Simulation summary

| Crystal | Symmetry | Case | Method | Result |
|---|---|---|---|---|
| ScZnInO4 | Imma, No. 74 | - | PBE | unit-cell parameter a 6.302 Å; unit-cell parameter b 6.331 Å; c lattice constant 8.953 Å |
| C15 HfMo2 | - | C_i^{×}, supercell size: 24 atoms, chemical potential limit: Hf-rich | PBEsol | formation energy E_f 1.32 eV |